## Co(CH2CHCH2)(CO)3 adsorbed on Al/Co-terminated CoAl(110) precovered with 6.3 CH3 per nm², 1.6 nm² cell
r²SCAN+rVV10//rev-vdW-DF2 results
remark: the same calculation in rev-vdW-DF2 missed its lab check on clean surfaces; the program warned about an electronic state; the slab's lower magnetic state isn't used; it binds differently on the clean surface
adsorption energy penalty vs. the clean surface (positive = weaker binding): 0.34 eV

## Si(100)-(2×1):H with one H per dimer atom, reaction Ge2H6 → GeH2(GeH3)* + H* (opening one of the surface's Si-Si bonds), A = 1.18 nm² per cell
rev-vdW-DF2//r²SCAN+rVV10 results
remark: not checked against measurements
reaction energy to the adsorbed products, relative to the separated reactants: -0.50 eV

## bare TiN(100) surface, reaction acetone → C3H5O* + H* (by C-H scission, with the H going to the surface's N), 10 Pa gas pressure, 1.16 nm² cell
transition-state theory on r²SCAN+rVV10 results
remark: this method missed its lab check on sticking probabilities; its electronic state is in doubt; with estimated vibrations
log10 A (s⁻¹), reaction from the adsorbed state, 250 °C: 14.2
common logarithm of the forward reaction rate coefficient (per second, from the adsorbed state) at 250 °C: 4.3

## the reaction AlH2(CH3)* → AlH(CH3)* + H* on Al-terminated Al3Ti(110)
rev-vdW-DF2 results
remark: this method missed its lab check
forward barrier E_a,fwd, referenced to the adsorbed reactant: 0.40 eV
transition-state energy referenced to the vapour-phase reactant: -1.56 eV